First-principles data

formula  symmetry  case  functional  remark  result
cubic dysprosia  Ia3̄  substitutional Mn impurity at the Dy site (Mn_Dy), lattice site of multiplicity 8 and Wyckoff letter a, bonded to 6 O, bond lengths averaging 2.28 Å  DD-RSH-CAM  this charge state isn't settled  shortest Mn–O bond length, q = +4 1.79 angstrom; distance of the Mn atom from the lattice site, charge +4 0.39 angstrom; shortest Mn–O bond length, q = +2 1.87 angstrom; distance of the Mn atom from the lattice site, charge +2 0.15 angstrom; shortest Mn–O bond length, q = +1 1.96 angstrom; distance of the Mn atom from the lattice site, charge +1 0.00 angstrom
HZO  P1̄  substitutional Mn impurity at the Hf site (Mn_Hf), atomically ordered alloy  DFT-HSE06  -  shortest Mn–O bond length, q = +3 1.80 angstrom; distance of the Mn atom from the lattice site, charge +3 0.43 angstrom; shortest Mn–O bond length, q = 0 1.84 angstrom; distance of the Mn atom from the lattice site, charge 0 0.29 angstrom; shortest Mn–O bond length, q = -1 1.87 angstrom; distance of the Mn atom from the lattice site, charge -1 0.27 angstrom
MgAl2O4 spinel  Fd-3m  interstitial Mn  DFT-HSE06  -  shortest Mn–O bond length, q = +4 1.89 angstrom; shortest Mn–O bond length, q = +3 1.89 angstrom; shortest Mn–O bond length, q = +2 1.89 angstrom; shortest Mn–O bond length, q = +1 1.91 angstrom; shortest Mn–O bond length, q = 0 1.78 angstrom